Calculated properties

crystal, space group, system, theory, remark, substitution energy E_sub [eV]
Ca3NbO4, No. 221, "sodium atom occupying a calcium lattice site, 1 in 12", PBEsol, -, 1.52
ordered Hf0.5Zr0.25Ti0.25O2, No. 111, "tantalum atom occupying a zirconium lattice site, 1 in 4", PBEsol, -, 2.93
GaAs, No. 164, "zinc atom occupying a gallium lattice site, 1 in 18", LDA, doubtful: it includes the strain energy of another functional's geometry, 0.30
ordered YSc0.5Ga0.5N2, No. 160, "cadmium atom occupying a gallium lattice site, 1 in 4", r2SCAN+rVV10+SOC, doubtful: it includes the strain energy of another functional's geometry, 2.19
Hf4C3N, No. 221, "niobium atom occupying a hafnium lattice site (next to 6 C), 1 in 16", PBE, -, 0.70
Ge-I, -, "substitutional gallium impurity, 1 in 32", PET-OMat-S (machine-learned potential), -, 0.14
PdCd3, No. 221, "platinum atom occupying a palladium lattice site, 1 in 8", MACE-MPA-0 (machine-learned potential), -, 0.17
C, -, "substitutional nitrogen impurity in a sheet, 1 in 32", RPBE, doubtful: it includes the strain energy of another functional's geometry, 1.11